Simulation summary

Formula & Symmetry & Theory & Remark & Enthalpy of formation [eV/atom] \\
\hline
MoSiC$_2$ & P$\bar{4}$m2 & DFT (PBE) & doubtful: it includes the strain energy of another functional's geometry & 0.4 \\